| compound | symmetry | system | method | remark | result |
|---|---|---|---|---|---|
| monoclinic BaMn2O4 | P2_1/m | - | DFT-HSE06 | - | calculated VBM–CBM gap 3.10 eV |
| Mn3Fe | Pmmm | (012) surface | DFT-r2SCAN | - | surface energy γ 1.92 J/m² |
| orthorhombic WNi3 | Pmmn | - | DFT-PBEsol | - | ρ 13.01 g/cm3; signed distance to the hull of all other phases (positive above) -17 meV atom⁻¹; density of states at the Fermi energy 0.68 per eV per atom |
| orthorhombic Ti2NbC3 | Pnma | dilute As impurity | DFT-r2SCAN | - | solution energy of As on the C site 1.63 eV; solution energy of As on the C site at saturation 2.58 eV; relaxation volume of As on the C site 12.6 Å3 |
| BaSr2Ca2F10 | I4/mmm | - | DFT-r2SCAN | - | formation energy per atom -4.20 eV per atom |
| monoclinic tristrontium aluminate | P2_1/c | (010) face | r2SCAN+rVV10 | the crystal distorts in a learned potential | ionization potential (semilocal DFT) 5.73 eV; semilocal electron affinity χ = E_vac − EC 1.24 eV |
| monoclinic cesium lanthanum double tungstate | C2/c | - | DFT-HSE06 | - | calculated VBM–CBM gap 5.41 eV |
| rhombohedral Ba2TmBiO6 | R-3 | - | DFT-HSE06 | 4f levels left out | calculated direct gap Eg^dir 3.66 eV; calculated band gap in the presence of spin-orbit coupling 3.64 eV |
| hexagonal Ti2IrAl3 | P6_3/mmc | nonmagnetic calculation | DFT-r2SCAN | - | ρ 6.65 g/cm3; energy of cohesion 5.23 eV per atom; density of states at the Fermi energy 1.276 per eV per atom |
| monoclinic Ba5Sb2O2 | Cc | - | DFT-r2SCAN | - | bulk modulus B 35 GPa |
| tetragonal HfNbGe | I4/mmm | - | DFT-r2SCAN | - | shear elastic modulus 69 GPa; Young's modulus (Y) 180 GPa |
| monoclinic Sn3GeO5 | Cc | nonmagnetic calculation | r2SCANh | - | calculated direct gap Eg^dir 2.85 eV; ρ 5.60 g/cm3 |
| triclinic BaBS3 | P1 | - | r2SCAN+rVV10 | - | ρ 3.24 g/cm3; signed distance to the hull of all other phases (positive above) 53 meV atom⁻¹; energy of cohesion 4.82 eV per atom |
| rhombohedral Cu3TaSe3S | R3m | - | DFT-r2SCAN | - | volume 22.2 A^3/atom |
| CaLa2Rh4Ge3 | P-4m2 | - | DFT-r2SCAN | - | volume 19.6 A^3/atom |
| cubic Ca4Ru6O19 | I23 | nonmagnetic calculation | DFT-r2SCAN | - | formation energy per atom -1.67 eV per atom |